Q: What does DFT-PBEsol give for the WC-type NbN(11-20) surface (d_slab = 8.8 Å)?
A: The WF is 4.14 eV.
When NbN (phase not stated) is measured, the work function is 3.92 eV.